PET-OMAD-S+D3(BJ) (machine-learned potential) gives Mg3S2Se (space group Cc, No. 9) an enthalpy of formation of -1.39 eV per atom.
PBEsol gives Yb4Bi2O (space group I4/mmm, No. 139) an enthalpy of formation of -1.75 eV per atom.
OFR2 predicts that MgY2Ag (space group P4mm, No. 99) has an enthalpy of formation of -0.11 eV per atom.
optPBE-vdW gives Ni8SbP2 (space group C2/m, No. 12) an enthalpy of formation of -0.30 eV per atom.
SevenNet-l3i5 (machine-learned potential) predicts that ZrScNi7 (space group Cm) has an enthalpy of formation of -0.45 eV per atom.
r2SCAN gives SnMo3S2Te6 (space group P3m1, No. 156) (remark: doubtful: it includes the strain energy of another functional's geometry) an enthalpy of formation of -0.29 eV per atom.
SevenNet-0 (machine-learned potential) gives CsKSe (space group P4/nmm) an enthalpy of formation of -1.09 eV per atom.
SevenNet-l3i5 (machine-learned potential) predicts that Ta2SnS6 (space group P1, No. 1) (P1 order) (remark: doubtful: it includes the strain energy of another functional's geometry) has an enthalpy of formation of -0.74 eV per atom.
PBEsol gives W5SiN6 (space group P3m1, No. 156) an enthalpy of formation of -0.36 eV per atom.
HSE06 gives RbTlAu2I4 (space group I222, No. 23) an enthalpy of formation of -0.74 eV per atom.
GAM predicts that HfCuSiP (space group P4/nmm) has an enthalpy of formation of -0.58 eV per atom.
r2SCAN gives Sn5SSe3Te (space group I4mm) an enthalpy of formation of -0.36 eV per atom.
SevenNet-0 (machine-learned potential) gives Ba2CaTaO6 (space group C2/m, No. 12) an enthalpy of formation of -2.85 eV per atom.
PBEsol predicts that Y3In3Si (space group Imm2, No. 44) has an enthalpy of formation of -0.51 eV per atom.
WC predicts that Ti3Ni4Ge2Si2 (space group Immm, No. 71) (remark: doubtful: it includes the strain energy of another functional's geometry) has an enthalpy of formation of -0.76 eV per atom.
vdW-DF2 predicts that YSc4Ni5 (space group P4/mmm, No. 123) (remark: doubtful: it includes the strain energy of another functional's geometry) has an enthalpy of formation of -0.55 eV per atom.
r2SCAN+SOC gives Fr3HBr2 (space group P-3m1, No. 164) an enthalpy of formation of -1.41 eV per atom.
vdW-DF-C09 gives InCdTiCl6 (space group P312, No. 149) (remark: doubtful: it includes the strain energy of another functional's geometry) an enthalpy of formation of -1.52 eV per atom.
r2SCAN predicts that Cu4Rh2NiAl7 (space group C2/m, No. 12) has an enthalpy of formation of -0.57 eV per atom.
SevenNet-l3i5+D3(BJ) (machine-learned potential) gives C10H8N2O2S (space group P-1) an enthalpy of formation of -0.10 eV per atom.
PET-OMat-S (machine-learned potential) predicts that Fe8Co (space group I4/mmm, No. 139) has an enthalpy of formation of -0.02 eV per atom.
MS-PBEl gives Sr2NaAuO4 (space group P4/mmm, No. 123) an enthalpy of formation of -1.79 eV per atom.
r2SCAN gives Mo3Au (space group Pm-3n, No. 223) an enthalpy of formation of 0.17 eV per atom.
SevenNet-l3i5 (machine-learned potential) gives Co3RuNi4Si4 (space group Cm) (remark: doubtful: it relaxed to a cell whose proportions differ from the given one's by over 8%) an enthalpy of formation of -0.52 eV per atom.